| crystal | case | theory | remark | result |
|---|---|---|---|---|
| O vacancy with added H and F near the a-SiO2/a-InGaZnO4 interface (model 2) | at a depth of 6.6 Å in amorphous InGaZnO4 from interface 1 | DFT (r2SCAN) | one site in one model; a nearby site is lower; a lower state of another sort isn't counted; a lower structure may be missing; not checked against measurements | binding energy (positive if bound) relative to a free H atom and a free F atom (charge +2 before and after) 8.85 eV; binding energy (positive if bound) relative to a free H atom and a free F atom (Fermi level at the VBM of amorphous InGaZnO4) 8.85 eV; binding energy (positive if bound) relative to a free H atom and a free F atom (Fermi level at mid-gap of amorphous InGaZnO4) 8.85 eV |
| O vacancy with extra H and F, near the a-Al2O3/a-InGaZnO4 interface | at a depth of 2.4 Å in amorphous InGaZnO4 from interface 1 | DFT (r2SCAN) | one site in one model; a nearby site is lower; a lower state of another sort isn't counted; a lower structure may be missing; not checked against measurements | binding energy (positive if bound) relative to a free H atom and a free F atom (charge +2 before and after) 8.99 eV; binding energy (positive if bound) relative to a free H atom and a free F atom (Fermi level at the VBM of amorphous InGaZnO4) 8.99 eV; binding energy (positive if bound) relative to a free H atom and a free F atom (Fermi level at mid-gap of amorphous InGaZnO4) 8.99 eV; binding energy (positive if bound) relative to a free H atom and a free F atom (Fermi level at the CBM of amorphous InGaZnO4) 8.99 eV |